First-principles data

Task: estimate the GGA-PBEsol result for Bi diffusion along the coincidence interface of Rh(111) with Al-terminated α-Al2O3(0001) (matched at 3:1 surface cells, rotated by 30°, Al2O3 strained by -2.2% and -2.2%) (remark: the same calculation in r2SCAN missed its lab check; an idealized interface; the cell's two interfaces act on each other across the thin layer).
Answer: segregation energy from its most stable site in bulk Rh (negative if bound) -1.32 eV

Task: estimate the RPBE result for zinc diffusing along a symmetric Σ3 (111)[1-10] tilt boundary in FCC rhodium (remark: the same calculation in r2SCAN missed its lab check).
Answer: segregation energy from its most stable site in bulk Rh (negative if bound) -0.09 eV